Q: What does r2SCAN+rVV10 give for AgHg2InSe4(001) surface [I-42m]?
A: The surface energy is 0.2 J/m2.

Q: What does DFT (r2SCAN) give for pseudobrookite-type Sc2TiO5(011) surface?
A: The surface energy is 1.1 J/m2.

Task: estimate the DFT (r2SCAN) result for Ho2Pt8B(140) surface [Amm2].
Answer: surface energy 1.6 J/m2

Q: What does DFT (r2SCAN) give for Ca2Cu6P5(107) surface [I4/mmm]?
A: The surface energy is 0.6 J/m2.

Q: What does r2SCAN+rVV10 give for LaHg2Te(131) surface [Cmcm]?
A: The surface energy is 0.7 J/m2.

Task: estimate the r2SCAN+rVV10 result for BaAl2Te4(100) surface [P4/nbm].
Answer: surface energy 0.3 J/m2

Q: What does r2SCAN+rVV10 give for PrAl2Si2(10-11) surface [P-3m1]?
A: The surface energy is 1.0 J/m2.

Q: What does r2SCAN+U give for O3-lithium chromite(0001) surface (remark: may be polar)?
A: The surface energy is 2.7 J/m2.

Task: estimate the DFT (r2SCAN) result for LaMg5Ga2(130) surface [Immm].
Answer: surface energy 0.9 J/m2

Task: estimate the DFT (r2SCAN) result for KLaTa2O7(001) surface [Amm2].
Answer: surface energy 0.3 J/m2

Task: estimate the r2SCAN+D4 result for ScGeTe4(021) surface [Cmc21].
Answer: surface energy 0.2 J/m2

Q: What does DFT (r2SCAN) give for Zr2N(21-31) surface [P-31m]?
A: The surface energy is 1.9 J/m2.

Q: What does DFT (r2SCAN) give for ordered HgSe0.5S0.5(110) surface [P-4m2]?
A: The surface energy is 0.1 J/m2.

Task: estimate the DFT (r2SCAN) result for the (11-1) surface of Ag2B2SeS3 [C2].
Answer: surface energy 0.2 J/m2

Q: What does r2SCAN+rVV10 give for the (10-1) surface of Ti3SnO8 [P2]?
A: The surface energy is 1.6 J/m2.

Q: What does DFT (r2SCAN) give for Ti2Ni2In(112) surface [P42/mnm] (spin-restricted)?
A: The surface energy is 1.9 J/m2.

Task: estimate the r2SCAN+rVV10 result for Zn2Sn2As3P(30-1) surface [C2].
Answer: surface energy 0.9 J/m2

Q: What does r2SCAN+U give for Y2FeCrO6(211) surface [P21/c]?
A: The surface energy is 1.5 J/m2.

Task: estimate the DFT (r2SCAN) result for Ca3Zr2O7(010) surface [Cmc21].
Answer: surface energy 1.2 J/m2

Q: What does DFT (r2SCAN) give for alpha-pentatantalum trisilicide(112) surface [I4/mcm]?
A: The surface energy is 2.5 J/m2.

Q: What does r2SCAN+rVV10 give for the (110) surface plane of magnesium tin nitride (MgSnN2) [Pna21]?
A: The surface energy is 1.9 J/m2.

Task: estimate the DFT (r2SCAN) result for Sc6Al2O(331) surface [Fm-3m].
Answer: surface energy 1.4 J/m2

Q: What does r2SCAN+rVV10 give for ordered Ga0.75Al0.25P(001) surface [I-42m]?
A: The surface energy is 1.4 J/m2.

Task: estimate the DFT (r2SCAN) result for Mo3Pd2N(110) surface [P4132].
Answer: surface energy 2.6 J/m2